Computed values

According to transition-state theory on RPBE, a single Bi adatom at a close-packed step of fcc Co(100) (remark: the same calculation in r2SCAN+rVV10 missed its lab check on barriers) has an on-terrace surface-diffusion hopping rate per path at 25 °C of 25000 s⁻¹, an on-terrace surface-diffusion hopping rate per path at 100 °C of 890000 s⁻¹, an on-terrace surface-diffusion hopping rate per path at 250 °C of 5.3e+07 s⁻¹ and an on-terrace surface-diffusion hopping rate per path at 400 °C of 5.2e+08 s⁻¹.
According to PBEsol ΔSCF on r²SCAN+rVV10 geometries, a surface C atom (bonded to 3 C, and to Cl of the adsorbate; 0.1 Å above the adsorbate-free surface's top heavy atom) beside reacted BCl3 (split into BCl2 (on C) and Cl (on C)) on bare diamond(100), with symmetric dimers (2×1) (coverage 0.99 per nm²) (remark: its lab check passed, but had no case like this; other products may be lower) has a C 1s binding energy (referenced to the vacuum level of the adsorbate-free surface, calibrated to one measured line) of 291.97 eV and a C 1s chemical shift referenced to the substrate's own C 1s line of 0.91 eV.
At the PBEsol on HSE06 geometries level, the N_Ge–Al_Ge complex in diamond-cubic germanium (Fd-3m) (at the measured lattice, charge -1, spin 1/2, about Cs symmetry, nucleus: N with 1 Al at 1.90 Å and 2 Ge at 1.94 to 1.95 Å, part of the defect, 2.87 Å from the atom with the most spin) (remark: this charge is never the stable one; the sign means little, as η is near 1) shows a quadrupolar coupling constant C_Q for nitrogen-14 of -2.24 MHz.
At the HSE06 ΔSCF on r²SCAN geometries level, the Cl_O–Cl_O complex in red copper oxide (Cu2O) (Pn-3m) (charge -2, atom: Cu with 1 O at 2.09 Å and 6 Cu at 2.41 to 2.69 Å, bonded to the defect's own Cu) (remark: such values missed their lab check, which had only other elements) shows a ΔE_B(Cu 2p) relative to the perfect crystal of -1.20 eV.
According to r²SCAN+rVV10, Hf(NMe2)4 adsorbed on GaN(0001), with three Cl for every four top Ga atoms (associative (non-dissociative) adsorption at 0.95 nm⁻²) (remark: not checked against measurements; the gap nearly closes, so it's sensitive to the cell and method; the slab has an unscreened polarization field) has an adsorption energy, defined as E(adsorbate/surface) − E(surface) − E(free adsorbate) of -0.73 eV.
At the transition-state theory on rev-vdW-DF2//r²SCAN+rVV10 level, the etch step (*CH2)SiF(CH3)2 + H2O(g) → *CH3 + SiF(CH3)2(OH)(g) (H2O breaking the last Si-C back bond) on α-cristobalite SiO2(101) with 4.9 single silanols per nm² (1.63 nm² cell) (remark: r2SCAN+rVV10 missed its lab check on barriers) shows a log base 10 of the number of barrier crossings per second per open site from the gas at 25 °C and 1 Torr of -22.5, a log base 10 of the number of barrier crossings per second per open site from the gas at 250 °C and 1 Torr of -11.8, a log base 10 of the number of barrier crossings per second per open site from the gas at 600 °C and 1 Torr of -6.0, a log10 k (k in s⁻¹, reaction from the adsorbed state, 25 °C) of -20.3, a log10 k (k in s⁻¹, reaction from the adsorbed state, 250 °C) of -6.0 and a log10 k (k in s⁻¹, reaction from the adsorbed state, 600 °C) of 1.6.
At the r²SCAN+rVV10 level, the band of the bend of CH bonded to two C and Co (mixed with the skeletal bend at CH bonded to two C and Co; the 6th highest in wavenumber of 6 such; 5 modes per cell) at the reacting site after the step CoCp(CO)2 → Co(C5H5)(CO)* + CO* on clean (0001) surface of ruthenium (lateral cell size 1.0 nm²) (remark: such values missed their lab check in r2SCAN+rVV10; the product may have lower forms) shows an intensity-weighted band center in the harmonic approximation of 840 cm⁻¹ and a harmonic wavenumber with deuterium substituted for hydrogen of 673 cm⁻¹.
At the harmonic transition-state theory on r²SCAN+rVV10//rev-vdW-DF2 level, the reaction Ti(CH3)2Cp2* → Ti(CH3)2(Cp)* + (Cp)* on Si-terminated C54-TiSi2(111) precovered with 8.8 Cl per nm² (1.82 nm² cell) (remark: the same calculation in rev-vdW-DF2 missed its lab check on clean surfaces' barriers; the barrier may be far too high, as the path may not begin at the reactant's lowest pose; the surface itself rearranges; counts from the reactant's rearranged layer; the top may be too high, as its layer is in a higher form than the reactant's; may include a further rebuilding of the surface; a lower path may have been missed; only an estimate, as no saddle converged; may be too fast, as any rise to the separated fragments isn't counted) shows a log10 of the probability of reaction per impinging gas molecule at 300 °C, provided the layer does not block it of -17.9.
According to HSE06 ΔSCF on r²SCAN+rVV10 geometries, a C atom (bonded to 3 H and N; C-N 1.46 Å; one of 2 alike) of intact adsorbed Hf(NEtMe)4 on fluorinated m-HfO2(-111) slab with 18.3 F atoms per nm² of surface (adsorbate coverage of 0.76 per nm²) (remark: not checked against measurements; the surface is metastable, as it has a lower form; a bond of the surface opens) has a core-level C 1s binding-energy shift relative to C bonded to 3 H and N in gaseous Hf(NEtMe)4, a mean over 4 such atoms of 0.40 eV.
According to r²SCAN-D4//rev-vdW-DF2, solid Y(thd)3(bipy) (molecular crystal, sp. gr. P-1, Z(primitive) = 2, assumed isotypic with the Dy analogue) (remark: the same calculation in rev-vdW-DF2 missed its lab check on differences between like compounds; melting and decomposition are ignored; this method overstates metal-organics' vapor pressures, on average over tenfold) has a log10(p_vap/Pa) at 25 °C of -8.1, a log10(p_vap/Pa) at 175 °C of 2.2, a log10(p_vap/Pa) at 225 °C of 4.3, a log10(p_vap/Pa) at 275 °C of 5.9 and a temperature giving 1 Torr saturation vapor pressure over the solid of 446 K.
According to RPBE, O in an interstitial site at the (11-22) twin boundary of WC-structured TaN (1 solute atom per 0.84 nm²) (remark: not checked against measurements) has an E_seg,min (bulk interstitial reference in TaN, negative = bound) of -3.63 eV.
According to HSE06, the Vac_O–Ti_Zr complex in monoclinic zirconium(IV) oxide (P21/c) (charge -1, spin 1/2, on the O site with 3 Zr at a mean 2.09 Å, about C1 symmetry, nucleus: Zr with 6 O at 2.04 to 2.29 Å, 3.85 Å from the atom with the most spin) has an atomic spin population (Voronoi partitioning) of -0.113 electrons, a spin-up minus spin-down s occupation in the atom's PAW sphere of -0.013 electrons, a spin-up minus spin-down p occupation in the atom's PAW sphere of -0.002 electrons and a d-projected spin magnetization within the atom's PAW sphere of -0.061 electrons.
According to r²SCAN on HSE06 geometries, Zn on Ga's site next to interstitial Li in beta-Ga2O3 (C2/m) (charge +2, spin 1, on the Ga site with 4 O at a mean 1.84 Å, about Cs symmetry, nucleus: O with 1 Li at 1.89 Å and 2 Ga at 1.89 to 2.02 Å, with the most spin, mean of 2 alike) (remark: in a test radical the isotropic part was over 25% off the all-electron value) has an isotropic hyperfine interaction with the oxygen-17 nucleus of -54.1 MHz and an axial component of the ¹⁷O hyperfine tensor, (A∥ − A_iso)/2 of -54.2 MHz.
At the G0W0@ωB97X-D3(BJ)//ωB97X-D3(BJ) level, gaseous ZnMeBr (name: bromo(methyl)zinc) shows a binding energy of occupied level 1, counted from the highest, with levels of like energy grouped of 10.6 eV.
At the rev-vdW-DF2 level, an adsorbed Cl atom on the Ti(0001) surface (1.9 chlorine atoms per square nanometre, energetically most favourable site) (remark: this method missed its lab check on pure metals; magnetic, but relaxed without spin) shows an E_ads of Cl vs. HCl(g) − ½ H2(g), negative if exothermic of -2.86 eV.
At the HSE06-D3(BJ)//r²SCAN+rVV10 level, the reaction O-H* + SiH(NMe2)3 → O-SiH(NMe2)2* + HNMe2 (first ligand exchange) on hydroxylated wurtzite ZnO(10-10) with 3.0 singly coordinated (terminal) OH, 3.0 bridging OH and 3.0 H2O per nm² (1.34 nm² slab cell) (remark: r2SCAN+rVV10 missed its lab check on barriers; a higher saddle may lie on the way; a lower path may exist) shows an E_a (relative to the adsorbed state) of 0.59 eV and an apparent activation energy (TS relative to the separated reactants) of -0.22 eV.
At the r2SCAN level, nickel monoaluminide (NiAl) (Pm-3m) (pure shear stress on the (001) plane in the [100] direction) shows a small-strain shear modulus of 133 GPa.
At the LDA level, zinc blende Zn0.67Mg0.33O with Sn on 4.17% of the cation sites and compensating vacancies on 4.17% of the cation sites (stress-free, one quasi-random Zn28Mg16Sn2O48 cell) (remark: not checked against measurements) shows a unit-cell edge length a of 4.524 Å.
At the RPBE//r²SCAN+rVV10 level, the ligand transfer F* + Ga(NMe2)3 → NMe2* + GaF(NMe2)2, which hands NMe2 to a top Zr atom (originally bonded to 6 F) on β-ZrF4(100) (1.54 nm² cell) (remark: not checked against measurements) shows a reactant adsorption energy before reaction (negative means binding) of 0.10 eV, a ΔE_rxn (separated reactants → separated products) of 0.21 eV, an E(adsorbed products) − E(separated reactants) of 0.69 eV and a desorption energy of the gaseous reaction product of -0.48 eV.
At the r2SCAN level, tantalum disilicide (TaSi2) (P6222) (C40 structure, (0001)[01-10] shear, all other stress components relaxed) shows a strain normal to the shear plane at 1.4% shear strain of 0.0 %, a strain normal to the shear plane at 3.5% shear strain of 0.1 %, a strain normal to the shear plane at 7% shear strain of 0.3 %, a strain normal to the shear plane at 10.5% shear strain of 0.6 %, a strain normal to the shear plane at 14% shear strain of 1.0 % and a strain normal to the shear plane at 17.5% shear strain of 1.7 %.
According to r2SCAN, the P_In–Cd_In complex in zinc-blende indium monophosphide (F-43m) (charge +1, Cs symmetry, local vibrational mode: the 4th highest of 9 found about its light atoms, mostly of atoms other than the defect's P, in a phonon gap) (remark: further local modes may be missing) has a mode kinetic energy fraction on the largest contributor of the 3 P neighbors 2.27 Å from the defect's P of 0.34, an E_kin(atom)/E_kin(mode) for P at 2.27 Å from the defect P (rank 2 of 3 such atoms, largest share first) of 0.33, a fraction of the mode's kinetic energy on one P atom 2.23 Å from the defect P atom of 0.18 and a mode kinetic energy fraction on the 3rd largest contributor of the 3 P neighbours 2.27 Å from the defect's P of 0.05.
According to HSE06 ΔSCF, a Si atom (bonded to 1 H at 1.59 Å and 3 Si at 2.32 to 2.34 Å; bonded to the added H; 6.4 Å into the Si from the interface) at interstitial H (charge +1; 7.8 Å into the Si from the interface) in a stack of (110)Si/SiO2 structure (remark: atoms' shifts narrowly missed their lab check; one small model of the interface; the frozen core made Si's shifts 12% too large in test molecules) has a Si 2p chemical shift relative to the same atom in the absence of the defect of 1.10 eV.
At the r²SCAN ΔSCF level, a Zn atom (neighbours O at 1.89, 2.04 and 2.08 Å; H at 1.64 Å; nearest metal In at 2.79 Å; 1.64 Å from the defect) at interstitial H (charge -1; as H on metal; nearest metals Zn at 1.6 Å, In at 2.1 Å, In at 2.6 Å, In at 3.0 Å and In at 3.4 Å) in amorphous In-Ga-Zn oxide (In:Ga:Zn = 2:1:2) (remark: not checked against measurements; a learned potential made the glass; usually not the lowest form at this charge; without the cell's charged background, about 0.2 eV higher per unit of positive charge) shows a zinc 2p core-level binding energy minus its mean value in the film without defects of -0.02 eV.
According to LAK on r²SCAN geometries, an O atom (bonded to 2 In and 2 Zn; to 1 In and 2 Zn without the defect; 3.96 Å from the defect) at an O vacancy (charge +2; the missing O was bonded to 1 In and 3 Zn; nearest metals Zn at 2.0 Å, Zn at 2.1 Å, Zn at 2.5 Å, In at 2.8 Å and In at 2.9 Å) in In-Zn-O in the amorphous phase (In:Zn at. ratio 1:2) (remark: such values missed their lab check; a learned potential made the glass; includes a lasting rearrangement of the glass) has a ¹⁷O quadrupolar coupling constant C_Q of 1.39 MHz.
According to r²SCAN+rVV10, a shorted capacitor of wurtzite ZnO (0001) between Ti(0001) electrodes (8 cation planes thick, hcp Ti strained to fit the film, single domain, planes counted from the interface that the polarization points away from) (remark: not checked against measurements; an electrode reconstructed; an interface reacted) has a local cation–anion polar displacement normal to the interface at cation plane 1 of 2.72 Å, a local cation–anion polar displacement normal to the interface at cation plane 2 of 0.64 Å, a local cation–anion polar displacement normal to the interface at cation plane 3 of 0.64 Å, a local cation–anion polar displacement normal to the interface at cation plane 4 of 0.64 Å, a local cation–anion polar displacement normal to the interface at cation plane 5 of 0.64 Å and a local cation–anion polar displacement normal to the interface at cation plane 6 of 0.64 Å.
According to r²SCAN+rVV10 on rescaled r²SCAN geometries, Cl interstitial migration in cobalt monosilicide (CoSi) (P213) (remark: not checked against measurements; the small cell strains the interstitial, raising its energy; the small cell strains the saddle, raising its energy; an unconverged hop may be higher; a lower path may have been missed) has a migration energy for three-dimensional diffusion excluding zero-point energy of 0.69 eV and a migration energy E_m for three-dimensional diffusion including r2SCAN ZPE of 0.68 eV.
At the r2SCAN level, V migration by the interstitial mechanism in TiC (Fm-3m) shows a QTAIM charge of V in the ground-state configuration of 1.13 e, a V magnetic moment in the lowest-energy configuration of 0 μ_B, a defect relaxation volume in the ground state of 21.6 Å^3, a d_min(V-C) in the lowest-energy configuration of 1.87 Å and a d_min(V-Ti) in the lowest-energy configuration of 2.27 Å.
According to r²SCAN+rVV10, the etch step (*O)(*Si)(*SiCl)SiCl + HCl(g) → (*O)(*Si)SiCl2 + *SiHCl (HCl breaking the Si-Si dimer bond; O inserted in one of its back bonds) on Si(100)-2×1 with the dangling bond of every dimer atom saturated by one Cl (periodic slab with a lateral area of 1.18 nm²) has an equilibrium length of the product's new Si-Cl bond of 2.04 Å and an equilibrium length of the product's new Si-H bond of 1.48 Å.
At the DD-r²SCAN level, C on Si's site next to a vacancy of N in beta-Si3N4 (P63/m) (on the N site with 3 Si neighbours at a mean 1.73 Å, net spin 1 μB at charge 0 and 0 μB at charge -1, in a metastable form at charge -1) (remark: such values missed their lab check) shows a ΔE_rel at q = 0, initial geometry q = -1 of 1.57 eV, an electron–phonon coupling strength (Huang–Rhys factor) in charge state 0, from the geometry of charge state -1 of 30, an effective mode energy in charge state 0, one-dimensional 0/-1 configuration coordinate of 49 meV, a ΔE_rel at q = -1, initial geometry q = 0 of 1.28 eV, an electron–phonon coupling strength (Huang–Rhys factor) in charge state -1, from the geometry of charge state 0 of 21 and an effective mode energy in charge state -1, one-dimensional 0/-1 configuration coordinate of 57 meV.
At the r²SCAN ΔSCF level, an O atom (of a hydroxyl; neighbours Zn at 1.97 Å (which has 4 O), Zn at 2.13 Å (4 O), In at 2.30 Å (5 O); H at 1.006 Å; 1.01 Å from the defect) at interstitial H (charge -1; as a hydroxyl; nearest metals Zn at 2.3 Å, Zn at 2.3 Å, Zn at 2.5 Å, Zn at 2.5 Å and In at 2.6 Å) in In-Zn-O in the amorphous phase (In:Zn at. ratio 1:5) (remark: a learned potential made the glass; it may ionize in a larger cell; metals trap two of the electrons, and in HSE06 such forms are almost never as stable as charge +1; without the cell's charged background, about 0.2 eV higher per unit of positive charge) shows an oxygen 1s core-level binding energy minus its mean value in the film without defects of 1.41 eV.
At the rev-vdW-DF2 level, an ordered monolayer of the carboxylic acid C12H25NO2 (R-COOH → RCOO* + H*, R = 11-aminoundecyl, H* on a surface anion) on bare rutile TiO2(110) (5.23 molecules per nm², 2 per cell) (remark: this kind of calculation missed its lab check; sensitive to the slab's thickness; such tilts were far too large; not every molecule is bonded to the surface; protons moved, so the layer isn't quite the equation's product) shows an average inclination of the tails to the substrate normal of 28 deg.
At the RPBE//rev-vdW-DF2 level, SiHCl3 adsorbed on Si-terminated IrSi(011) (axes b < a < c) precovered with 2.5 CH2CHCH2 per nm² (simulation cell of 1.57 nm² in the surface plane) (remark: the same calculation in rev-vdW-DF2 missed its lab check on clean surfaces) shows an energy of adsorption (negative = exothermic) of 0.25 eV and an adsorption energy penalty vs. the clean surface (positive = weaker binding) of 0.00 eV.